According to HSE06 at r²SCAN's lattice, the Ga_Si-O_i associate in 4H-SiC (space group P6_3mc, No. 186) (polytype 4H, total charge Q = 0, local symmetry Cs) has an O-C bond distance at the defect site of 1.353 Å.
According to r²SCAN+rVV10, an O atom (in C4H9O; bonded to C, and to 2 Mo of the surface) of reacted Hf(OtBu)4 (split into C12H27HfO3 (on O) and C4H9O (on Mo)) on half-monolayer (2×1) phase of O in triply coordinated sites on Mo(110) (coverage = 0.55/nm2) (remark: other products may be lower) has a d_O-C of 1.48 Å, a shortest O–Mo bond length to the surface of 2.09 Å, a d_max(O–Mo_surf) of 2.13 Å and a vertical distance above the highest heavy atom of the adsorbate-free surface of 0.7 Å.